Within hybrid DFT (HSE06), an interfacial Al dangling bond backed by three N, with F added, in Si3N4 on the polar faces of Al0.25Ga0.75N (cation-polar (0001) Al0.25Ga0.75N/Si3N4 interface #1, site 0.7 Å into Al0.25Ga0.75N) (remark: one site in one model) is found to have a net spin polarization N↑ − N↓ in charge state 0 of 0.00 μB, a closest-neighbor bond length of the F atom, to Al, charge state 0 of 1.694 Å and an atomic charge of F in the intrinsic atomic orbital basis, charge state 0 of -0.57 e.
a Ga vacancy decorated with H near the interface of a SiO2 overlayer on the polar faces of GaN (3.3 Å deep in GaN, interface 1, Ga-face (0001) GaN/SiO2) was studied in hybrid DFT (HSE06) (remark: one site in one model; the defect moves or rebonds away from this site), where its net spin polarization N↑ − N↓ in charge state +4 equals 0.00 μB, its closest-neighbor bond length of the H atom, to N, charge state +4 equals 1.016 Å and its atomic charge of H in the intrinsic atomic orbital basis, charge state +4 equals 0.28 e.
As-vacancy defect near the interface between Al2O3 and In0.5Ga0.5As(110) (3.1 Å deep in In0.5Ga0.5As, measured from interface 1 (upper (110) face of In0.5Ga0.5As against Al2O3), 2 Ga + 2 In neighbours) was studied in hybrid DFT (HSE06) (remark: one site in one model), where its net spin polarization N↑ − N↓ in charge state -3 equals 0.00 μB and its closest Ga···In approach across the vacancy at charge state -3 equals 2.66 Å.
Within hybrid DFT (HSE06), a Si dangling bond with three C neighbors and an added O atom near the polar 4H-SiC/SiO2 interface in model 3 (0.7 Å deep in 4H-SiC, interface 1, Si-face (0001) 4H-SiC/SiO2) (remark: one site in one model; the passivant also bonds to other atoms; the defect moves or rebonds away from this site) is found to have a net spin polarization N↑ − N↓ in charge state +1 of 0.00 μB, a closest-neighbor bond length of the O atom, to C, charge state +1 of 1.545 Å and an atomic charge of O in the intrinsic atomic orbital basis, charge state +1 of -0.62 e.
Within hybrid DFT (HSE06), interstitial-type Na defect near the boundary of non-crystalline Al2O3 on non-crystalline InGaZnO4 (1.6 Å into the amorphous InGaZnO4 from interface 1, bonded to 4 O at charge +1) (remark: one site in one model) is found to have a net spin polarization N↑ − N↓ in charge state +1 of 0.00 μB, a closest-neighbor bond length of the Na atom, to O, charge state +1 of 2.208 Å and an atomic charge of Na in the intrinsic atomic orbital basis, charge state +1 of 0.83 e.
a Ge dangling bond (backed by two Si and one Ge) with N in place of the Ge near the interface of SiO2 on relaxed Si0.5Ge0.5(001) (in the Si0.5Ge0.5, 0.9 Å away from interface 1) was studied in hybrid DFT (HSE06) (remark: one site in one model), where its net spin polarization N↑ − N↓ in charge state 0 equals 0.00 μB, its closest-neighbor bond length of the N atom, to Si, charge state 0 equals 1.765 Å and its atomic charge of N in the intrinsic atomic orbital basis, charge state 0 equals -0.97 e.
the system of one F atom and a single unsupported 1H-MoS2 sheet without defects (as landed) was studied in HSE06-D3(BJ) on r²SCAN+rVV10 geometries, where its magnetic moment from the integrated net spin density equals 1 μB and its calculated Γ–Γ electronic gap with 81 membrane atoms per supercell equals 1.44 eV.
Within hybrid DFT (HSE06), Sn substituting for Ga near the a-Al2O3/a-InGa3Zn2O8 interface (6.3 Å deep in the a-InGa3Zn2O8 layer measured from interface 1, bonded to 4 O) (remark: one site in one model) is found to have a net spin polarization N↑ − N↓ in charge state +1 of 0.00 μB, a closest-neighbor bond length of the Sn atom, to O, charge state +1 of 1.981 Å and an atomic charge of Sn in the intrinsic atomic orbital basis, charge state +1 of 1.74 e.
Ti on Hf's site near the interface of monoclinic HfO2(001) on amorphous SiO2 (depth 0.8 Å into m-HfO2 measured from interface 2, 7 O neighbours) was studied in hybrid DFT (HSE06) (remark: one site in one model), where its net spin polarization N↑ − N↓ in charge state -1 equals 1 μB, its closest-neighbor bond length of the Ti atom, to O, charge state -1 equals 1.826 Å, its atomic charge of Ti in the intrinsic atomic orbital basis, charge state -1 equals 1.42 e and its maximum Hirshfeld spin moment on a single atom (Ti), charge state -1 equals 0.89 μB.
S on Si's site with added H near the interface of SiO2 on Si0.75Ge0.25(001) strained to Si (in the Si0.75Ge0.25, 3.9 Å away from interface 1) was studied in hybrid DFT (HSE06) (remark: one site in one model), where its net spin polarization N↑ − N↓ in charge state +1 equals 0.00 μB.
a B-substituted Si dangling-bond site (two Si and one O back-bonds) near the HfSiO4/Si(001) interface (top interface HfSiO4/Si(001), no. 1, 0.7 Å on the Si side) was studied in hybrid DFT (HSE06) (remark: one site in one model), where its net spin polarization N↑ − N↓ in charge state +1 equals 1 μB, its closest-neighbor bond length of the B atom, to O, charge state +1 equals 1.345 Å, its atomic charge of B in the intrinsic atomic orbital basis, charge state +1 equals 0.32 e and its maximum Hirshfeld spin moment on a single atom (Si), charge state +1 equals 0.52 μB.
Within hybrid DFT (HSE06), N substituting for O near the a-HfO2/a-In3GaZn2O8 interface (0.5 Å from interface 1 in a-In3GaZn2O8, coordinated by 1 Ga, 1 Hf and 1 Zn) (remark: one site in one model) is found to have a net spin polarization N↑ − N↓ in charge state -1 of 0.00 μB, a closest-neighbor bond length of the N atom, to Ga, charge state -1 of 1.833 Å and an atomic charge of N in the intrinsic atomic orbital basis, charge state -1 of -1.12 e.
an O vacancy near the interface of amorphous SiO2 on β-Ga2O3(-201) (1.7 Å into the β-Ga2O3 from interface 2, at a site bonded to 3 Ga) was studied in hybrid DFT (HSE06) (remark: one site in one model), where its net spin polarization N↑ − N↓ in charge state +2 equals 0.00 μB and its d(Ga–Ga), shortest across the vacancy in the +2 charge state equals 3.43 Å.
a Si vacancy defect near the (001) Si/Al2O3 interface (3.0 Å into the Si from interface 2, the lower (001) face of Si against Al2O3, at a site bonded to 4 Si) was studied in hybrid DFT (HSE06) (remark: one site in one model), where its net spin polarization N↑ − N↓ in charge state -4 equals 0.00 μB, its d(Si–Si), shortest across the vacancy in the -4 charge state equals 2.95 Å and its maximum Hirshfeld spin moment on a single atom (Si), charge state -4 equals 0.09 μB.
a Si vacancy close to the interface of a Si0.5Ge0.5 epilayer pseudomorphically strained to Si(001) (4.8 Å into Si from interface 1, 4-fold Si-coordinated site) was studied in hybrid DFT (HSE06) (remark: one site in one model), where its net spin polarization N↑ − N↓ in charge state +2 equals 0.00 μB and its d(Si–Si), shortest across the vacancy in the +2 charge state equals 3.85 Å.
one Cl atom on a free-standing hexagonal BN monolayer with one N atom and its three nearest neighbours removed and each of the 6 pore-edge atoms saturated by one H (as landed) was studied in HSE06-D3(BJ) on r²SCAN+rVV10 geometries, where its magnetic moment from the integrated net spin density equals 1 μB and its calculated Γ–Γ electronic gap with 74 membrane atoms per supercell equals 1.23 eV.
Si on N's site with added H near the interface of Si3N4 on the polar faces of GaN (3.9 Å deep in GaN, interface 1, Ga-face (0001) GaN/Si3N4) was studied in hybrid DFT (HSE06) (remark: one site in one model; its depth differs with its charge), where its net spin polarization N↑ − N↓ in charge state +3 equals 1 μB and its maximum Hirshfeld spin moment on a single atom (Ga), charge state +3 equals 0.21 μB.
monolayer puckered GeS (free-standing) containing Si_Ge was studied in hybrid DFT (HSE06) (remark: such sites, shapes and spins missed their lab check), where its N_↑ − N_↓ (q = 0) equals 0.0 μB, its nearest-neighbor Si–S distance in charge state 0 equals 2.09 Å, its atomic charge of Si by Bader partitioning, total charge 0 equals 1.76 e, its N_↑ − N_↓ (q = -1) equals 1 μB, its nearest-neighbor Si–S distance in charge state -1 equals 2.11 Å and its atomic charge of Si by Bader partitioning, total charge -1 equals 1.73 e.
Within hybrid DFT (HSE06), In_P close to the Al2O3–InP(001) interface, InP In-terminated (1.1 Å into the InP from interface 2, the lower cation-terminated (001) face of InP against Al2O3, at a site bonded to 4 In) (remark: one site in one model) is found to have a net spin polarization N↑ − N↓ in charge state -2 of 0.00 μB, an In–In bond length, the shortest bond of the In atom, in charge state -2 of 2.670 Å and an atomic charge of In in the intrinsic atomic orbital basis, charge state -2 of -0.41 e.
Within hybrid DFT (HSE06), interstitial H near the interfaces of ZrO2 over SiO2 on Si(001) (1.3 Å into the amorphous SiO2 from interface 1, the upper (001) face of Si against SiO2, bonded to 1 O at charge +1, bonded to 1 Si at charge -1) (remark: one site in one model; its depth differs with its charge) is found to have a net spin polarization N↑ − N↓ in charge state -1 of 0.00 μB, a closest-neighbor bond length of the H atom, to Si, charge state -1 of 1.446 Å and an atomic charge of H in the intrinsic atomic orbital basis, charge state -1 of -0.16 e.
Within hybrid DFT (HSE06), an O vacancy with added N near the interface of amorphous SiO2 on amorphous InGaZnO4 (model 2) (0.5 Å into the amorphous InGaZnO4 from interface 1) (remark: one site in one model) is found to have a net spin polarization N↑ − N↓ in charge state +4 of 1 μB, a closest-neighbor bond length of the N atom, to O, charge state +4 of 1.286 Å, an atomic charge of N in the intrinsic atomic orbital basis, charge state +4 of 0.11 e and a maximum Hirshfeld spin moment on a single atom (N), charge state +4 of 0.48 μB.
Within hybrid DFT (HSE06), carbon substituted for silicon near the interface of Al2O3 with the (0001) face of 4H-SiC (depth 3.4 Å in 4H-SiC from interface 1, Si-face (0001) 4H-SiC/Al2O3, 4-fold C-coordinated site) (remark: one site in one model) is found to have a net spin polarization N↑ − N↓ in charge state +1 of 1 μB, a C–C bond length, the shortest bond of the C atom, in charge state +1 of 1.518 Å, an atomic charge of C in the intrinsic atomic orbital basis, charge state +1 of 0.19 e and a maximum Hirshfeld spin moment on a single atom (C), charge state +1 of 0.52 μB.
interstitial-type O defect near the boundary of non-crystalline HfO2 on non-crystalline InGa3Zn2O8 (at a depth of 3.4 Å in amorphous HfO2 from interface 2, bonded to 2 Hf + 1 O for q = +2 and to 3 Hf for q = -2) was studied in hybrid DFT (HSE06) (remark: one site in one model; the defect moves or rebonds away from this site; its depth differs with its charge), where its net spin polarization N↑ − N↓ in charge state -1 equals 1 μB, its closest-neighbor bond length of the O atom, to Hf, charge state -1 equals 2.016 Å, its atomic charge of O in the intrinsic atomic orbital basis, charge state -1 equals -0.77 e and its maximum Hirshfeld spin moment on a single atom (O), charge state -1 equals 0.63 μB.
one He atom on free-standing graphene with a four-atom hole (one C and its three neighbours) (in the physisorbed state) was studied in RPBE-D3(0) on r²SCAN+rVV10 geometries, where its magnetic moment from the integrated net spin density equals 0.00 μB.